Simulation summary

| Crystal | System | Method | Remark | Result |
|---|---|---|---|---|
| 5-layer stack of InSe in AbbA BccB CaaC AbbA BccB stacking | sites lettered from the bottom, anions in capitals | rev-vdW-DF2 with spin-orbit coupling | not checked against measurements | valence band maximum with respect to the top-side vacuum level, at 0.12 of the Γ→K distance -5.565 eV; layer-resolved VBM weight (layer 1, numbered bottom to top) 11 %; layer-resolved VBM weight (layer 2, numbered bottom to top) 23 %; layer-resolved VBM weight (layer 3, numbered bottom to top) 30 %; layer-resolved VBM weight (layer 4, numbered bottom to top) 24 %; layer-resolved VBM weight (layer 5, numbered bottom to top) 12 % |
| bilayer of WSSe (S-W-Se from the bottom) on MoSSe (S-Mo-Se from the bottom) in AbA BaB stacking | sites lettered from the bottom, anions in capitals, strained to a common lattice | rev-vdW-DF2 | not checked against measurements | E<sub>VBM</sub> − E<sub>vac</sub> (top side) -4.689 eV; CBM energy referenced to the top-surface vacuum level -3.592 eV |
| a bilayer of α-In2Se3-type Ga2Se3 (fourfold side up) on α-In2Se3-type Ga2Se3 (fourfold side down) in AbBcA CaBbC stacking | sites lettered from the bottom, anions in capitals | rev-vdW-DF2 | not checked against measurements | E<sub>VBM</sub> − E<sub>vac</sub> (top side) -5.045 eV; CBM energy referenced to the top-surface vacuum level -4.341 eV |
| AbA-BaB-AcA-stacked MoS<sub>2</sub>/WS<sub>2</sub>/WS<sub>2</sub> heterotrilayer (bottom layer first) | sites lettered from the bottom, anions in capitals, strained to a common lattice | r2SCAN+rVV10 | not checked against measurements | vacuum-aligned VBM at Γ (upper-side vacuum) -5.466 eV; layer-resolved VBM weight (layer 1, numbered bottom to top) 12 %; layer-resolved VBM weight (layer 2, numbered bottom to top) 57 %; layer-resolved VBM weight (layer 3, numbered bottom to top) 31 %; CB edge position (K point) vs. top vacuum level -4.413 eV; fraction of the CBM state localized on layer 1 from the bottom 100 % |
| MoSe<sub>2</sub> (bottom)/MoSSe (top) bilayer with stacking sequence AbA BcB and S-Mo-Se planes in ascending order | sites lettered from the bottom, anions in capitals, strained to a common lattice | HSE06 on r2SCAN+rVV10 geometries | not checked against measurements | vacuum-aligned VBM at Γ (upper-side vacuum) -5.003 eV; layer-resolved VBM weight (layer 1, numbered bottom to top) 56 %; layer-resolved VBM weight (layer 2, numbered bottom to top) 44 %; CB edge position (K point) vs. top vacuum level -3.810 eV; fraction of the CBM state localized on layer 1 from the bottom 0.00 %; fraction of the CBM state localized on layer 2 from the bottom 100 % |
| an antiparallel bilayer of GaSe-type AlTe on InSe in AbbA CbbC stacking | sites lettered from the bottom, anions in capitals, strained to a common lattice | r2SCAN+rVV10 | not checked against measurements | valence band maximum with respect to the top-side vacuum level, at 0.19 of the Γ→K distance -5.438 eV; layer-resolved VBM weight (layer 1, numbered bottom to top) 24 %; layer-resolved VBM weight (layer 2, numbered bottom to top) 76 %; E<sub>C</sub>(Γ) − E<sub>vac</sub>,top -4.121 eV; fraction of the CBM state localized on layer 1 from the bottom 91 %; fraction of the CBM state localized on layer 2 from the bottom 9 % |
| a bilayer of α-In2Se3 (fourfold side down) on α-In2Se3 (fourfold side up) in AcBbA BcCaB stacking | at -4% biaxial strain, sites lettered from the bottom, anions in capitals | rev-vdW-DF2 with spin-orbit coupling | not checked against measurements; a layer's own planes slip at some shifts, so it may keep its form only by symmetry | vacuum-aligned VBM at Γ (upper-side vacuum) -6.055 eV; layer-resolved VBM weight (layer 1, numbered bottom to top) 0.00 %; layer-resolved VBM weight (layer 2, numbered bottom to top) 100 %; E<sub>C</sub>(Γ) − E<sub>vac</sub>,top -5.737 eV; fraction of the CBM state localized on layer 1 from the bottom 50 %; fraction of the CBM state localized on layer 2 from the bottom 50 % |
| AbA BcB-stacked WS<sub>2</sub> bilayer at 0° twist | at -4% biaxial strain, sites lettered from the bottom, anions in capitals | rev-vdW-DF2 | not checked against measurements | E<sub>VBM</sub> − E<sub>vac</sub> (top side) -5.784 eV; CBM energy referenced to the top-surface vacuum level -4.281 eV |
| a parallel bilayer of SnS2 on H-MoTe2 in AbA CaB stacking | sites lettered from the bottom, anions in capitals, strained to a common lattice | HSE06 on r2SCAN+rVV10 geometries | not checked against measurements | VBM at K relative to the vacuum level above -5.236 eV; layer-resolved VBM weight (layer 1, numbered bottom to top) 100 %; layer-resolved VBM weight (layer 2, numbered bottom to top) 0.00 %; conduction band edge at M with respect to the vacuum level above the slab -4.878 eV; fraction of the CBM state localized on layer 1 from the bottom 1 %; fraction of the CBM state localized on layer 2 from the bottom 99 % |
| AbA BcB-stacked WSe<sub>2</sub> bilayer at 0° twist | sites lettered from the bottom, anions in capitals | DFT (LDA) | not checked against measurements | E<sub>VBM</sub> − E<sub>vac</sub> (top side) -5.252 eV; CBM energy referenced to the top-surface vacuum level -3.954 eV |
| a 4-layer stack of H-MoTe2 in AbA BcB CbC BaB stacking | sites lettered from the bottom, anions in capitals | optB86b-vdW | not checked against measurements | E<sub>VBM</sub> − E<sub>vac</sub> (top side) -5.011 eV; CBM energy referenced to the top-surface vacuum level -4.171 eV |
| 5-layer stack of MoS2 in AbA BcB CbC AcA CaC stacking | sites lettered from the bottom, anions in capitals | rev-vdW-DF2 | not checked against measurements | E<sub>VBM</sub> − E<sub>vac</sub> (top side) -5.493 eV; CBM energy referenced to the top-surface vacuum level -4.559 eV |
| single layer of SnS-type SnS | at -2% strain along the zigzag axis with the other axis held, relaxed from a polar start | PBEsol with spin-orbit coupling | not checked against measurements | valence band maximum relative to the vacuum above (at 0.75 of the way from Γ to X) -4.392 eV; E<sub>CBM</sub>(0.80 Γ→Y) − E<sub>vac</sub> (top side) -3.307 eV |
| 1L-HfSe<sub>2</sub> on polar 1L-In<sub>2</sub>S<sub>3</sub> (α-In<sub>2</sub>Se<sub>3</sub> type) | 1×1 on 1×1 cells, the polar layer strained to fit, the polar layer's dipole away from HfSe2, which lies on its sixfold side | rev-vdW-DF2 | not checked against measurements; rough, as the gap is nearly or fully closed | E<sub>VBM</sub> − E<sub>vac</sub> (top side) -5.673 eV; CBM energy referenced to the top-surface vacuum level -5.620 eV |
| an antiparallel bilayer of HfS2 in AbC AcB stacking | under a vertical pressure of 1 GPa, sites lettered from the bottom, anions in capitals | DFT (LDA) | not checked against measurements | E<sub>VBM</sub> − E<sub>vac</sub> (top side) -6.318 eV; CBM energy referenced to the top-surface vacuum level -5.446 eV |
| vdW heterobilayer (top layer HfSe<sub>2</sub>, bottom layer ZrSe<sub>2</sub>, 0° twist, AbC AbC stacking) | sites lettered from the bottom, anions in capitals, strained to a common lattice | rev-vdW-DF2 | not checked against measurements | E<sub>VBM</sub> − E<sub>vac</sub> (top side) -5.646 eV; CBM energy referenced to the top-surface vacuum level -5.322 eV |
| 5-layer stack of BN in Ab Bc Ca Ab Bc stacking | sites lettered from the bottom, anions in capitals | rev-vdW-DF2 with spin-orbit coupling | not checked against measurements | VBM at K relative to the vacuum level above -5.480 eV; layer-resolved VBM weight (layer 1, numbered bottom to top) 100 %; layer-resolved VBM weight (layer 2, numbered bottom to top) 0.00 %; layer-resolved VBM weight (layer 3, numbered bottom to top) 0.00 %; layer-resolved VBM weight (layer 4, numbered bottom to top) 0.00 %; layer-resolved VBM weight (layer 5, numbered bottom to top) 0.00 % |
| 3L MoSe<sub>2</sub> (AbA CaC AbA) | sites lettered from the bottom, anions in capitals | rev-vdW-DF2 | not checked against measurements | E<sub>VBM</sub> − E<sub>vac</sub> (top side) -5.300 eV; CBM energy referenced to the top-surface vacuum level -4.282 eV |
| a parallel bilayer of H-WTe2 on H-MoTe2 in AbA CaC stacking | sites lettered from the bottom, anions in capitals, strained to a common lattice | rev-vdW-DF2 with spin-orbit coupling | not checked against measurements | VBM at K relative to the vacuum level above -4.649 eV; layer-resolved VBM weight (layer 1, numbered bottom to top) 0.00 %; layer-resolved VBM weight (layer 2, numbered bottom to top) 100 %; E<sub>CBM</sub>(0.60 Γ→K) − E<sub>vac</sub> (top side) -3.902 eV; fraction of the CBM state localized on layer 1 from the bottom 48 %; fraction of the CBM state localized on layer 2 from the bottom 52 % |
| bilayer van der Waals heterostructure of MoSe<sub>2</sub> on WSe<sub>2</sub> with parallel alignment and AbA CaC stacking order | sites lettered from the bottom, anions in capitals, strained to a common lattice | DFT (LDA) | not checked against measurements | E<sub>VBM</sub> − E<sub>vac</sub> (top side) -5.250 eV; CBM energy referenced to the top-surface vacuum level -4.086 eV |
| bilayer of H-WSTe (Te-W-S from the bottom) on MoSe2 in AbA BcB stacking | sites lettered from the bottom, anions in capitals, strained to a common lattice | r2SCAN+rVV10 | not checked against measurements | vacuum-aligned VBM at Γ (upper-side vacuum) -5.952 eV; layer-resolved VBM weight (layer 1, numbered bottom to top) 2 %; layer-resolved VBM weight (layer 2, numbered bottom to top) 98 %; CB edge position (K point) vs. top vacuum level -5.466 eV; fraction of the CBM state localized on layer 1 from the bottom 100 %; fraction of the CBM state localized on layer 2 from the bottom 0.00 % |
| monolayer SnTe (SnS type) | at +2% biaxial strain, relaxed from a polar start | r2SCAN+rVV10 | not checked against measurements | valence band maximum relative to the vacuum above (at 0.80 of the way from Γ to X) -4.505 eV; conduction band minimum relative to the vacuum above (at 0.80 of the way from Γ to X) -3.418 eV |
| a stack of α-In2Se3-type In2S3 (fourfold side down), α-In2Se3-type In2S3 (fourfold side up) and α-In2Se3-type In2S3 (fourfold side down) (bottom to top) in AbBcA BcAaB AbBcA stacking | sites lettered from the bottom, anions in capitals | DFT (LDA) | not checked against measurements | E<sub>VBM</sub> − E<sub>vac</sub> (top side) -6.970 eV; CBM energy referenced to the top-surface vacuum level -6.274 eV |
| monolayer NbOBr<sub>2</sub> (NbOI<sub>2</sub> type) | at +4% strain along the metal-oxygen chain axis with the other axis held, relaxed from a polar start | HSE06 on r2SCAN+rVV10 geometries | not checked against measurements | valence band maximum relative to the vacuum above (at X) -6.373 eV; CB edge position (Y point) vs. top vacuum level -4.195 eV |
| bilayer of H-WSTe (S-W-Te from the bottom) on WSe2 in AbA BcB stacking | sites lettered from the bottom, anions in capitals, strained to a common lattice | optB86b-vdW | not checked against measurements | E<sub>VBM</sub> − E<sub>vac</sub> (top side) -3.820 eV; CBM energy referenced to the top-surface vacuum level -3.211 eV |
| 180°-twisted ZrSe<sub>2</sub> bilayer with AbC AcB stacking | at +2% biaxial strain, sites lettered from the bottom, anions in capitals | rev-vdW-DF2 with spin-orbit coupling | not checked against measurements | vacuum-aligned VBM at Γ (upper-side vacuum) -5.684 eV; layer-resolved VBM weight (layer 1, numbered bottom to top) 75 %; layer-resolved VBM weight (layer 2, numbered bottom to top) 25 %; conduction band edge at M with respect to the vacuum level above the slab -5.278 eV; fraction of the CBM state localized on layer 1 from the bottom 4 %; fraction of the CBM state localized on layer 2 from the bottom 96 % |
| 1L-InSe on polar 1L-Al<sub>2</sub>Te<sub>3</sub> (α-In<sub>2</sub>Se<sub>3</sub> type) | 1×1 on 1×1 cells, the polar layer strained to fit, the polar layer's dipole towards InSe, which lies on its fourfold side | rev-vdW-DF2 with spin-orbit coupling | not checked against measurements; rough, as the gap is nearly or fully closed | vacuum-aligned VBM at Γ (upper-side vacuum) -4.590 eV; layer-resolved VBM weight (layer 1, numbered bottom to top) 17 %; layer-resolved VBM weight (layer 2, numbered bottom to top) 83 %; E<sub>C</sub>(Γ) − E<sub>vac</sub>,top -4.589 eV; fraction of the CBM state localized on layer 1 from the bottom 100 %; fraction of the CBM state localized on layer 2 from the bottom 0.00 % |
| AbA BaC-stacked antiparallel heterobilayer of PtS<sub>2</sub> on H-MoTe<sub>2</sub> | sites lettered from the bottom, anions in capitals, strained to a common lattice | HSE06 on r2SCAN+rVV10 geometries | not checked against measurements | VBM at K relative to the vacuum level above -5.390 eV; layer-resolved VBM weight (layer 1, numbered bottom to top) 99 %; layer-resolved VBM weight (layer 2, numbered bottom to top) 1 %; E<sub>CBM</sub>(0.70 Γ→K) − E<sub>vac</sub> (top side) -4.382 eV; fraction of the CBM state localized on layer 1 from the bottom 8 %; fraction of the CBM state localized on layer 2 from the bottom 92 % |
| bilayer heterojunction with a SnS<sub>2</sub> top layer and a polar CuInP<sub>2</sub>Se<sub>6</sub> bottom layer | √3×√3 on 1×1 cells, rotated by 30°, the polar layer strained to fit, the polar layer's dipole towards SnS2, which lies on its side with the Cu | optB86b-vdW | not checked against measurements | E<sub>VBM</sub> − E<sub>vac</sub> (top side) -5.683 eV; CBM energy referenced to the top-surface vacuum level -5.346 eV |
| 5-layer stack of GaS in AbbA BccB CaaC AbbA BccB stacking | sites lettered from the bottom, anions in capitals | rev-vdW-DF2 with spin-orbit coupling | not checked against measurements | valence band maximum with respect to the top-side vacuum level, at 0.07 of the Γ→K distance -5.902 eV; layer-resolved VBM weight (layer 1, numbered bottom to top) 7 %; layer-resolved VBM weight (layer 2, numbered bottom to top) 22 %; layer-resolved VBM weight (layer 3, numbered bottom to top) 33 %; layer-resolved VBM weight (layer 4, numbered bottom to top) 28 %; layer-resolved VBM weight (layer 5, numbered bottom to top) 10 % |
| monolayer GaSe on a polar monolayer of α-In2Se3-type Ga2Se3 | 1×1 on 1×1 cells, the polar layer strained to fit, the polar layer's dipole away from GaSe, which lies on its sixfold side | rev-vdW-DF2 | not checked against measurements | E<sub>VBM</sub> − E<sub>vac</sub> (top side) -5.825 eV; CBM energy referenced to the top-surface vacuum level -5.019 eV |
| a parallel bilayer of GaSe-type AlS on H-MoTe2 in AbA BccB stacking | sites lettered from the bottom, anions in capitals, strained to a common lattice | optB86b-vdW | not checked against measurements | E<sub>VBM</sub> − E<sub>vac</sub> (top side) -5.013 eV; CBM energy referenced to the top-surface vacuum level -4.304 eV |